Computed values

crystal	symmetry	theory	result
LiNa2Sb	P6_3/mmc, #194	r2SCAN+rVV10	stiffness matrix element C11 57.6 GPa; stiffness matrix element C12 11.8 GPa; stiffness matrix element C13 7.5 GPa; stiffness matrix element C33 53.7 GPa; stiffness matrix element C44 14.6 GPa
CuNiZn	C2/c, #15	r²SCAN	stiffness matrix element C11 276 GPa; stiffness matrix element C12 131 GPa; stiffness matrix element C13 90.9 GPa; stiffness matrix element C22 262 GPa; stiffness matrix element C23 105 GPa; stiffness matrix element C33 292 GPa
Ca2Co2RhIr2B4	Fmmm	r²SCAN	stiffness matrix element C44 74.9 GPa; stiffness matrix element C55 99.0 GPa; stiffness matrix element C66 61.1 GPa
BZr	R-3m, #166	r²SCAN	stiffness matrix element C11 389 GPa; stiffness matrix element C12 49.8 GPa; stiffness matrix element C13 65.9 GPa; stiffness matrix element C33 281 GPa; stiffness matrix element C44 45.3 GPa; stiffness matrix element C14 21.8 GPa
P3S4Y8	C2/m, #12	r²SCAN	stiffness matrix element C44 45.2 GPa; stiffness matrix element C55 43.9 GPa; stiffness matrix element C66 42.2 GPa; stiffness matrix element C15 0.5 GPa; stiffness matrix element C25 0.8 GPa; stiffness matrix element C35 0.6 GPa
N6Sr5Ti2	P-1, #2	r²SCAN	stiffness matrix element C44 39.6 GPa; stiffness matrix element C55 41.4 GPa; stiffness matrix element C66 38.8 GPa; stiffness matrix element C14 -1.8 GPa; stiffness matrix element C15 7.3 GPa; stiffness matrix element C16 -2.3 GPa
Cs2Hg3I8·H2O	Cm, #8	r2SCAN+rVV10	stiffness matrix element C46 -2.1 GPa
AsP3	Pm	r2SCAN+rVV10	stiffness matrix element C46 3.9 GPa
Al8Ga	I4/mmm, #139	r²SCAN	stiffness matrix element C11 137 GPa; stiffness matrix element C12 66.9 GPa; stiffness matrix element C13 62.8 GPa; stiffness matrix element C33 145 GPa; stiffness matrix element C44 38.8 GPa; stiffness matrix element C66 31.2 GPa
HfZrGa2	Amm2	r²SCAN	stiffness matrix element C44 73.2 GPa; stiffness matrix element C55 63.2 GPa; stiffness matrix element C66 141 GPa
BaBeO4Si	Cm, #8	r²SCAN	stiffness matrix element C44 30.6 GPa; stiffness matrix element C55 54.7 GPa; stiffness matrix element C66 18.0 GPa; stiffness matrix element C15 8.6 GPa; stiffness matrix element C25 17.3 GPa; stiffness matrix element C35 14.5 GPa
Ge2IrY2	C2/m, #12	r²SCAN	stiffness matrix element C44 59.8 GPa; stiffness matrix element C55 58.2 GPa; stiffness matrix element C66 60.7 GPa; stiffness matrix element C15 -3.3 GPa; stiffness matrix element C25 10.7 GPa; stiffness matrix element C35 11.6 GPa
Ga4NiPd3	R3, #146	r²SCAN	stiffness matrix element C11 233 GPa; stiffness matrix element C12 118 GPa; stiffness matrix element C13 108 GPa; stiffness matrix element C33 229 GPa; stiffness matrix element C44 55.8 GPa; stiffness matrix element C14 5.4 GPa
Y6PtSe3S2	C2/m	r²SCAN	stiffness matrix element C11 163 GPa; stiffness matrix element C12 29.5 GPa; stiffness matrix element C13 39.7 GPa; stiffness matrix element C22 141 GPa; stiffness matrix element C23 76.5 GPa; stiffness matrix element C33 125 GPa
HfNb8B12	Immm	r²SCAN	stiffness matrix element C44 241 GPa; stiffness matrix element C55 210 GPa; stiffness matrix element C66 255 GPa
NiPd2Sc4Zn	R-3m, #166	r²SCAN	stiffness matrix element C11 159 GPa; stiffness matrix element C12 88.6 GPa; stiffness matrix element C13 80.2 GPa; stiffness matrix element C33 166 GPa; stiffness matrix element C44 28.6 GPa; stiffness matrix element C14 -6.5 GPa